[EAM (force field)] NiAu (P4/nmm, #129) (remark: doubtful: it relaxed to a cell whose proportions differ from the given one's by over 8%): lowest optical phonon frequency at Γ (imaginary shown as negative) = 76.28 1/cm
[LDA] Co2Si3Ge (Pn-3m, #224) (remark: doubtful): mean density of states in a window of roughly ±0.4 eV centred on E_F = 0.341 states/eV per atom
[HSE06] CsCl3 (R-3m, #166): calculated band gap = 4.12 eV
[vdW-DF-cx] Y2ZnSi (Amm2), on the lattice of Y2ZnAl: calculated band gap = 0.00 eV